Simulation summary

formula, space group, system, method, remark, "activation energy of diffusion with equilibrium vacancies, Hf-rich [eV]", "activation energy of diffusion with equilibrium vacancies, C-rich [eV]"
HfC, Fm-3m, "vacancy-assisted zirconium migration, at a Hf lattice site with a paired Hf vacancy, rich limits bounded by the pure elements or by spontaneously forming vacancies, no competing compounds included", PBEsol on r2SCAN geometries, the same calculation in r2SCAN missed its lab check; a lower path may be missing; diffusion in real samples may be far faster, 13.04, 11.82